[RPBE//rev-vdW-DF2] AlH(CH3)2Cl* → Al(CH3)2Cl* + H* on the Al-terminated θ-CuAl2(001) surface (remark: an adsorbate has partly split): reaction barrier measured from the adsorbed reactant = 0.43 eV
[HSE06-D3(BJ)//r2SCAN+rVV10 with a CCSD(T) cluster correction] bromine-covered germanium (111) surface, reaction H2(g) + Br* → H* + HBr(g) (exchange with a surface group; the two bonds swap partners) at a surface Ge atom, 1.25 nm² cell (remark: not checked against measurements; a higher saddle may lie on the way): transition-state energy relative to the adsorbed state = 1.85 eV, ΔETS with reactants at infinite separation as reference = 2.42 eV, Eb,rev referenced to the adsorbed products = 2.02 eV, effective energy barrier including the desorption step (largest climb from any state to any later state) = 2.42 eV
[transition-state theory on CCSD(T)//PBE0-D3(BJ)] gas-phase reaction AsH3 + HF → AsH2F + H2 (remark: not checked against measurements; the barrier from the reactants' complex may be much higher): log10(k′/s⁻¹), with k′ the pseudo-first-order rate constant at 100 Pa co-reactant and 200 °C = -22.9, log10(k′/s⁻¹), with k′ the pseudo-first-order rate constant at 100 Pa co-reactant and 300 °C = -18.2, log10(k′/s⁻¹), with k′ the pseudo-first-order rate constant at 100 Pa co-reactant and 400 °C = -14.8
[HSE06 on r2SCAN+rVV10 geometries] antipolar orthorhombic (Pbca) ZrO2 with Nd on 6.25% of the cation sites and compensating vacancies on 1.56% of the O sites, stress-free, one quasi-random Zr30Nd2O63 cell (remark: not checked against measurements): ΔE vs. Pca2_1 = -1.2 meV per formula unit
[r2SCAN+rVV10] one Ni atom on free-standing pristine graphene, at 6% biaxial tension, at the transition state for passing through: out-of-plane distance from the centre plane of the sheet = 0.66 angstrom, Bader charge of Ni = 0.63 e, m_Hirshfeld(Ni) = 0.00 μ_B, M_tot = 0 μ_B, minimum Ni–C distance = 1.78 angstrom, distortion energy of the sheet = 5.79 eV
[r2SCAN ΔSCF on r2SCAN+rVV10 geometries] bare bixbyite In2O3(111), Cl atom (in ClMoO2; bonded to Mo) of the adsorbed product of the step MoO2Cl2 → MoO2Cl* + Cl*, coverage 0.56 per nm² (remark: not checked against measurements; the product may have lower forms): Cl 2p3/2 core-electron binding energy shift (ΔCEBE) relative to Cl bound to Mo in an isolated MoO2Cl2 molecule = -1.34 eV, Cl 2p3/2 initial-state shift vs. Mo-bound Cl in MoO2Cl2(g) = -0.27 eV, screening term in ΔEB(Cl 2p3/2) relative to Mo-bound Cl in MoO2Cl2(g) = -1.07 eV
[r²SCAN] melt-quenched amorphous InGaZnO4 (quench rate 3 K/ps), In atom (bonded to 6 O; 3.11 Å from the defect) at an O vacancy holding two H (charge 0; as two H on metals; the missing O was bonded to 2 In and 1 Ga; nearest metals Ga at 1.9 Å, In at 2.0 Å, In at 2.5 Å, Zn at 3.1 Å and Ga at 3.4 Å) (remark: not checked against measurements; a learned potential made the glass; with the core hole its sign may differ): In 1s XPS binding energy shift (initial-state approximation) referenced to the mean of all In sites in the defect-free film = -0.25 eV, defect-induced initial-state shift in the In 1s binding energy of the same atom = -0.08 eV
[ωB97M(2) with measured sublimation enthalpies and rev-vdW-DF2's formation energy of the solid] reaction TiI4(g) + 3/5 [AlI3]2(g) + 7/2 H2(g) → TiAl(s) + 1/5 AlI3(g) + 7 HI(g) (remark: the same calculation in ωB97M-V missed its lab check): 298 K reaction enthalpy = 6.86 eV